Simulation summary

Formula & Symmetry & System & Functional & Remark & Result \\
\hline
Y2Cl2I3Br & P1 & - & rVV10 & - & mean atomic volume 38.1 Å3/atom \\
Cr$_{2}$CP$_{2}$ & C2/m, #12 & constrained to the V$_{2}$CP$_{2}$ lattice & rVV10 & without LO-TO splitting & maximum zone-center phonon frequency (no LO-TO splitting) 596 cm⁻¹ \\
VPdPt$_{2}$ & P4/mmm, #123 & - & PBEsol & - & mean atomic volume 14.4 Å3/atom \\
Al5P3Sb2 & R3m & - & r2SCAN & - & lowest ω$_{opt}$(Γ) (< 0 if imaginary) 44.96 cm⁻¹ \\
ordered K$_{0.5}$Na$_{0.5}$O$_{3}$At & R3, #146 & - & PET-MAD-S 1.6 (machine-learned potential) & - & bulk modulus B 45 GPa \\
Sr2YAlAg2Se6 & Cm & - & PBEsol & - & polycrystalline transverse sound velocity 2.169 km/s; Debye temperature from elastic constants 250.8 K \\
Ti$_{2}$AlCu & P4/mmm, #123 & - & MACE-MPA-0 (machine-learned potential) & doubtful: the cell is unstable against strain in DFT & isotropic shear modulus μ (Hill approximation) 51.51 GPa; aggregate Young's modulus Y (VRH) 134.8 GPa; elastic stiffness c11 150.1 GPa; elastic stiffness c12 90.19 GPa; elastic stiffness c13 103.3 GPa; elastic stiffness c33 167.4 GPa \\
Sr$_{2}$Au$_{3}$Pb & R$\bar{3}$m, #166 & constrained to the Sr$_{2}$Au$_{3}$Ge lattice & r2SCAN & - & mean NN distance 2.998 Å; mean bond length between the Pb site and its 6 nearest neighbours 2.839 Å \\